Calculated properties

r2SCAN predicts that an O atom (bonded to 1 In, 2 Ga and 1 Zn; 3.08 Å from the defect) at an O vacancy (charge 0; the missing O was bonded to 2 In and 1 Ga; nearest metals Ga at 1.6 Å, In at 1.7 Å, In at 2.5 Å, In at 3.5 Å and In at 3.5 Å) in a-InGaZnO4 (cooling rate 270 K/ps) (remark: not checked against measurements; a learned potential made the glass; with the core hole its sign may differ) has an initial-state O 1s core-level shift (CLS) from the mean O binding energy in the defect-free film of 0.38 eV and an initial-state O 1s core-level binding energy shift relative to the same atom in the defect-free structure of -0.20 eV.